{"compound": "Ti3OsSe8", "space_group": "No. 12", "method": "HSE06", "calculated bandgap energy [eV]": 0.00}
{"compound": "BaGeIrO6", "space_group": "P312", "method": "HSE06", "calculated bandgap energy [eV]": 1.65}
{"compound": "Lu2Rh3Cd", "space_group": "P-3m1", "method": "r2SCAN", "calculated bandgap energy [eV]": 0.00}
{"compound": "Tl2YAcS4", "space_group": "No. 10", "method": "HSE06", "calculated bandgap energy [eV]": 2.24}